DFT results

HSE06 hybrid DFT run on ZrTiSn2S8, sheet (remark: doubtful: it includes the strain energy of another functional's geometry) finished: mixing energy relative to isostructural ZrSnS₄ and TiSnS₄ sheets = 3.871 meV atom⁻¹